Calculated properties

At the r²SCAN+rVV10 level, H2 S1 Si1 (space group Amm2, no. 38) shows a compression modulus of 17 GPa.
At the r2SCAN level, Co1 F12 Li1 Mg4 (space group P2₁/m, no. 11) shows a compression modulus of 96 GPa.
At the PBEsol level, N3 Na1 Zr2 (space group Immm, no. 71) shows a compression modulus of 182 GPa.
According to r2SCAN, Al2 Fe1 Os2 Ti1 (space group Cmmm, no. 65) has a compression modulus of 204 GPa.
At the r2SCAN level, Hf1 N4 Si2 (space group P3̄m1, no. 164) shows a compression modulus of 101 GPa.
According to r²SCAN+rVV10, ScIn22MoSe30S6 (space group Cm) has a compression modulus of 46 GPa.
According to r2SCAN, Zr₄O₆(OH)₄·H₂O (space group C2/c, no. 15) has a compression modulus of 79 GPa.
According to r2SCAN, Cd1 O7 Sn3 (space group P1̄, no. 2) has a compression modulus of 171 GPa.